r2SCAN molecular dynamics gives one impact of a neutral 25 eV Ar atom on amorphous SiO₂ with 2.1 OSiMe3 and 2.1 OH groups per nm² (θ = 0° from the surface normal, impact parameter b = 1.65 Å (H, height 1.5 Å) and 0.92 Å (O, depth 1.2 Å), T_slab = 0 K, depth = 0 at the topmost host atom, negative above) (remark: the total energy wasn't well conserved; one trajectory, not a mean; a learned potential made the glass) a slab kinetic energy at 1.2 fs of 0.00 eV, a slab kinetic energy at 7.1 fs of 0.00 eV, a slab kinetic energy at 13 fs of 0.01 eV, a slab kinetic energy at 19 fs of 0.09 eV, a slab kinetic energy at 25 fs of 0.43 eV and a slab kinetic energy at 31.1 fs of 0.75 eV.
r2SCAN+rVV10//rev-vdW-DF2 predicts that the sublimation 1/3 Cu3(C4H2F3N2)3(s) → CuC4F3H2N2(g) (C4H2F3N2 has SMILES FC(F)(F)c1cc[n-]n1) (molecular solid crystallizing in P21/c, primitive cell containing 8 formula units) (remark: the same calculation in rev-vdW-DF2 missed its lab check on differences between like compounds) has a magnitude of the static lattice energy (vibrations neglected) of 351.7 kJ/mol and a ΔH_sub(298 K) estimated as ΔE_static − 2RT of 346.8 kJ/mol.
r2SCAN+rVV10 predicts that V_O at the 180° domain wall parallel to (010) in the polar orthorhombic Pca2₁ phase of HfO₂ (with the tetragonal pattern kept and the polar layers in register, at +1% biaxial strain across the polar axis, charge +2, defect at (0.25, 0.75, 0.25) of the non-polar parent's cell, 3-fold O site, one defect per 53 Å² of wall, wall moving with oxygen staying in its cation tetrahedron) (remark: not checked against measurements) has an activation energy for motion of an equal area of pristine domain wall of 0.315 eV.
BEEF-vdW on rescaled rev-vdW-DF2 geometries gives Al-terminated NiAl(100) with one Al atom in the surface plane replaced by Ga (remark: the same calculation in rev-vdW-DF2 missed its lab check on pure metals) an E_seg (vs. equivalent site 5.7 Å deep, negative when this site is preferred) of -0.56 eV.